1. crystal of WS$_{2}$ grown at anion share 0.1 and a temperature of 700 °C, with tantalum doping of 10^18.35 per cm³: HSE06 defect energies with mass action log10 p (cm^-3) 17.21, log10 dopant solubility [cm^-3] 20.43, μ − μ$_{sat}$ -0.921 eV
2. CsTl2TaTe4 (I-42m), face: (0 0 1): PET-OMat, on slabs that it relaxed and DFT didn't weighted surface energy of the Wulff shape (slabs relaxed by MLIP only) 0.06 J/m2, surface area contribution of the main facet family to the equilibrium morphology (slabs optimised with an ML potential alone) 55 %, flatness of the equilibrium crystal shape from slabs relaxed only with a machine-learned interatomic potential 1, elongation of the equilibrium crystal shape from slabs relaxed only with a machine-learning interatomic potential 1.11, equilibrium morphology sphericity from slabs optimized solely with a machine learning force field 0.89, {001} area fraction of the Wulff shape (slabs relaxed by MLIP only) 18 %
3. WSe$_{2}$ doped to 10^17.1 cm⁻³ with tantalum, grown at 600 °C in 10^−3.5 bar of hydrogen with the anion chemical potential a fraction 0.3 of the way from the anion-poor to the anion-rich limit, and subsequently annealed at 425 °C: VASP (PBEsol) log10 p (cm^-3) 17.02, μ − μ$_{sat}$ -1.18 eV
4. Cu$_{2}$La (P6/mmm): DFT-r2SCAN mass density 7.13 g/cm³, E$_{hull}$ (compound itself excluded from the hull) -32 meV per atom, cohesive energy per atom 4.10 eV atom⁻¹, total density of states (TDOS) at E$_{F}$ 0.58 per eV per atom
5. Ge(111)–CF$_{3}$: our DFT code (LDA) (remark: counted from the hydrogen-terminated face) induced surface stress Δσ$_{s}$ -2.49 N/m
6. Ir$_{2}$Rh$_{2}$Os(112) surface (C2/m): RPBE ΔE_N (RPBE) -0.46 eV, ΔE_O (RPBE) 0.35 eV, ΔE_N* − ΔE_O* (RPBE) -0.81 eV
7. Ba3Mo2O9 (P63/mmc): DFT-r2SCAN V/N 14.7 Å3/atom
8. Si: silicon with 2 P added and 1 Si removed, structure 5d34e1: our DFT code (PBEsol) energy relative to the starting structure 0.13 eV
9. HfEuN$_{2}$ (R$\bar{3}$m): DFT-r2SCAN max. atomic moment 6.49 μB, magnetization 0.00 T, unsigned degree of spin polarisation at E$_{F}$ 0.0 %, energy of the lowest non-ferromagnetic order relative to the ferromagnetic state -20 meV per magnetic atom
10. defect chalcopyrite Al$_{2}$CdS$_{4}$: DFT-r2SCAN mass density 3.07 g/cm³, E$_{hull}$ (compound itself excluded from the hull) -42 meV per atom, cohesive energy per atom 4.03 eV atom⁻¹; vs experimental value: density 3 g/cm³
11. Cs$_{2}$Ge$_{2}$O$_{3}$ (Pnma): DFT-r2SCAN total magnetic moment per atom 0.00 μ_B/atom
12. Ba3AsN (P63/mmc): r²SCAN+rVV10 V/N 29.8 Å3/atom
13. GdBC (P$\bar{6}$m2): DFT-r2SCAN max. atomic moment 7.02 μB, magnetization 0.00 T, unsigned degree of spin polarisation at E$_{F}$ 0.0 %, energy of the lowest non-ferromagnetic order relative to the ferromagnetic state -8 meV per magnetic atom
14. BiCuTe2 (P63mc): r²SCAN+rVV10 ΔE$_{f}$ -0.15 eV atom⁻¹; vs experimental value: BiCuTe2 (phase not stated): formation enthalpy -0.159 eV/atom (298 K, EMF)
15. GaAs with 50% GaSb, doped with 10^17.5 cm⁻³ Zn, grown at 550 °C with anion share 0.3: HSE (33% exact exchange) defect and phase energies with PBEsol corrections in mass action log10 dopant solubility [cm^-3] 19.77, μ − μ$_{sat}$ -0.773 eV
16. negatively charged NV center in cubic SiC strained by (+2%, +2%, +2%) with ¹³C and ²⁹Si abundances of 3% and 4.7%: r²SCAN hyperfine tensors in a cluster-correlation expansion (single nuclei) T2* (Ramsey) 0.350 µs
17. BiRh$_{3}$La$_{2}$(11$\bar{2}$0) surface (R$\bar{3}$m): r²SCAN+rVV10 (remark: perhaps lowered by a distortion) surface formation energy 0.96 J/m2
18. HfGe$_{2}$N$_{4}$ (P$\bar{3}$m1): r²SCAN+rVV10 V/N 11.9 Å3/atom
19. Cs2PdBr4 (P4/mmm), (111) surface: r²SCAN+rVV10 surface formation energy 0.18 J/m2
20. B2 MnZn (Pm-3m): DFT-r2SCAN total magnetic moment per atom 0.00 μ_B/atom
21. WTi$_{2}$ (I4/mmm): DFT-PBE total magnetic moment per atom 0.00 μ_B/atom
22. LiTiON (P-3m1): r²SCAN+rVV10 ΔE$_{f}$ -2.21 eV atom⁻¹
23. HgSrRb$_{2}$F$_{6}$ (P2$_{1}$/c): DFT (LDA) mass density 5.34 g/cm³
24. CeBaN$_{2}$ (R$\bar{3}$m): DFT-r2SCAN total magnetic moment per atom 0.00 μ_B/atom
25. BaBi2O6 (P-31m): r²SCAN+rVV10 total magnetic moment per atom 0.00 μ_B/atom
26. AlTm$_{2}$Si$_{2}$(011) surface (Immm): DFT-r2SCAN surface formation energy 1.31 J/m2
27. BiSrO$_{2}$Cl(010) surface (Cmcm): HSE06, with the vacuum from r²SCAN+rVV10 ionization potential from the HSE06 hybrid functional 6.60 eV, electron affinity χ calculated with HSE06 2.09 eV
28. SiFBr$_{3}$ model: our DFT code (PBE-D3) lattice binding energy 52.0 kJ mol⁻¹, volume occupied by one mole 91.1 cm³/mol, mass density 3.15 g/cm³
29. Cd$_{3}$(OH)$_{6}$·2H$_{2}$O (P2/m): r²SCAN+rVV10 total magnetic moment per atom 0.00 μ_B/atom
30. InHf2SbO8 (C2/c): DFT-r2SCAN shallow-donor binding energy in the hydrogenic effective-mass approximation 35.67 meV, effective donor Bohr radius a$_{D}$ 12.2 Å, static dielectric constant for point-charge screening 16.2
31. BiPbKF$_{6}$ (P$\bar{6}$): DFT-r2SCAN mass density 6.97 g/cm³, E$_{hull}$ (compound itself excluded from the hull) 2 meV per atom
32. LaPbKF$_{6}$ (Imm2), element: F, temperature: 800, vacancies: 0: PET-MAD corrected by r²SCAN, by classical dynamics log₁₀ F tracer diffusivity (or upper bound) in the defect-free crystal at 800 K from MD with a DFT-corrected potential -5.93 cm²/s, log F-ion conductivity (or upper bound) of the defect-free crystal at 800 K -1.12 log₁₀ of S/cm